Computed values

According to r²SCAN, Au on Si's site in beta-Si3N4 (P63/m) (charge -3, Au relaxed off the site) has a shortest Au–N distance among the neighbors of Au and of its initial site of 2.01 Å, a k_stretch(Au–N) for the N closest to Au among those adjacent to it or to its initial site of 15.5 eV/Å², a distance r(Au–N) to the 2nd nearest of the N atoms adjacent to Au or to its site before relaxation of 2.06 Å, a k_stretch(Au–N) for the 2nd nearest N neighbouring Au or its starting site of 14.1 eV/Å², a 3rd shortest Au–N distance, counting neighbors of Au and of its unrelaxed position of 2.27 Å and an Au–N bond-stretching force constant (3rd closest N atom among the neighbours of Au and of its original site) of 5.0 eV/Å².